Calculated properties

* AlAgSTe (Cc): PBEsol bulk modulus 59 GPa
* InAl$_{3}$PAsSb$_{2}$ (Cm): MACE-MPA-0 (machine-learned potential) bulk modulus 59 GPa